Computed values

| Compound | System | Theory | Remark | Quadrupole coupling C_Q of ⁷¹Ga [MHz] | Field-gradient asymmetry η |
|---|---|---|---|---|---|
| a-InGaZnO4 (low density, 4.75 g/cc) | Ga atom (bonded to 4 O; 3.20 Å from the defect) at an O vacancy holding two H (charge 0; as two H on metals; the missing O was bonded to 2 In, 1 Ga and 1 Zn; nearest metals Zn at 2.0 Å, Ga at 2.4 Å, In at 2.5 Å, In at 2.5 Å and Ga at 3.3 Å) | r2SCAN meta-GGA | such values missed their lab check; a learned potential made the glass | -18.7 | 0.14 |